interstitial H at the (011) twin boundary in monoclinic HfO2, q = +1, areal solute density of 1 per 1.13 nm² / DFT-PBEsol (remark: not checked against measurements; no finite-size charge correction; the two grains differ in potential) / segregation energy of the most favorable segregation site, with respect to an interstitial site in bulk HfO2 (negative for binding): -0.33 eV